InAu7Ge2 [I4/mmm, #139] | DFT (r2SCAN) | D(E) averaged from about 0.4 eV below to about 0.4 eV above E_F: 0.344 states/eV per atom
VTe2 [R3m, #160], 2D sheet, 1 ML | r²SCAN+D3(BJ)+SOC | IP: 5.13 eV
B3N2As [I-4m2, #119], (100) surface, 5.7 Å slab | PBEsol+D3(BJ) (remark: doubtful: it includes the strain energy of another functional's geometry) | surface formation energy: 1.21 J m⁻²
V3S2, Ti(V) (13-fold site) in a sheet, doped with 6.67% titanium | HSEsol (remark: doubtful) | work function: 4.27 eV
MgHf2Ni4Al [P-3m1, #164], (10-10) surface, 7.1 Å slab | hybrid DFT (HSE06) | work function: 3.80 eV
Mg2HfO4 [C2/m, #12], (100) surface, 21.1 Å slab | DFT (PBEsol) | surface formation energy: 0.76 J m⁻²
Sc3GeTe2 [Fddd, #70], (001) surface, 6.0 Å slab | r²SCAN+SOC (remark: doubtful: it includes the strain energy of another functional's geometry) | surface formation energy: 1.42 J m⁻²
Rh2AgGa2 [P4/mbm, #127], (100) surface, 3.5 Å slab | PBEsol+DMFT | theoretical E_gap: 0.00 eV
PtNb2S4Se2 [C2/m, #12], neutral Vac(S) (next to 3 Nb), 27-atom simulation cell | DFT-LDA | D(E) averaged from about 0.4 eV below to about 0.4 eV above E_F: 0.284 states/eV per atom
SrV3O8 [C2/m, #12], (110) surface, 4.7 Å slab | rev-vdW-DF2+SOC | net magnetic moment μ: 0.08 μ_B/atom
BaAu5 [P6/mmm] | DFT (PBEsol) | heat of formation: -0.29 eV atom⁻¹
ScCu4P2, (11-20)-oriented slab, thickness ≈ 8 Å, indices referred to the ordered cell, Co substituted for the outermost Cu | hybrid DFT (HSE06) | theoretical E_gap: 0.00 eV